Computed values

We ran LAK on r²SCAN geometries on an O atom (bonded to 2 In, 1 Ga and 1 Zn at 1.90 to 2.53 Å) in amorphous In-Ga-Zn oxide (In:Ga:Zn = 4:2:3) (defect-free, quenched sample 3) (remark: such values missed their lab check; a learned potential made the glass) and found that its C_Q(¹⁷O) is 3.02 MHz.
When an O atom (bonded to 1 In, 1 Ga and 1 Zn; 2.73 Å from the defect) at an O vacancy (charge +2; the missing O was bonded to 1 In, 1 Ga and 2 Zn; nearest metals Zn at 1.8 Å, Zn at 1.8 Å, Ga at 2.7 Å, In at 3.0 Å and Zn at 3.0 Å) in amorphous InGaZnO4 (cooled at 3 K/ps) is calculated with DFT-r2SCAN (remark: such values missed their lab check; a learned potential made the glass; includes a lasting rearrangement of the glass; the sign means little, as η is near 1), the C_Q(¹⁷O) is -4.74 MHz and the EFG tensor asymmetry is 0.91.
When an O atom (bonded to 3 In and 1 Ga at 1.84 to 2.34 Å) in a-InGaZnO (In:Ga:Zn = 2:2:1) (defect-free, quenched sample 7) is calculated with LAK on r²SCAN geometries (remark: such values missed their lab check; a learned potential made the glass), the C_Q(¹⁷O) is -2.24 MHz.
When an O atom (bonded to 4 In at 2.16 to 2.45 Å) in amorphous In-Ga-Zn oxide (In:Ga:Zn = 4:1:1) (defect-free, quenched sample 3) is calculated with DFT-r2SCAN (remark: such values missed their lab check; a learned potential made the glass), the C_Q(¹⁷O) is 1.49 MHz and the EFG tensor asymmetry is 0.66.